First-principles data

| compound | system | method | remark | E$_{ads}$ of the unreacted molecule (negative = bound) [eV] | energy of the separated products relative to the separated reactants [eV] | energy change from the separated reactants to the separated products, at the energetically preferred site found [eV] | reaction energy to the adsorbed product state, referenced to the separated reactants, before desorption [eV] | energy required to desorb the gaseous product [eV] |
|---|---|---|---|---|---|---|---|---|
| silanol-terminated SiO$_2$(101) in the α-cristobalite structure, α$_{OH}$ = 4.9 OH/nm² (single silanols only) | reaction O-Fe(C5H5)* + H2S → O-Fe(SH)* + CpH (co-reactant's ligand exchange; following O-H* + FeCp2 → O-Fe(C5H5)* + CpH; the grafted Fe is bonded to one O and one OH of the surface), 1.63 nm² cell | RPBE//r2SCAN+rVV10 | not checked against measurements | 0.01 | -0.13 | -0.24 | -0.28 | 0.16 |